compound, system, theory, electron affinity (EA) [eV]
CaZnAsCl, nanosheet, LDA, 4.32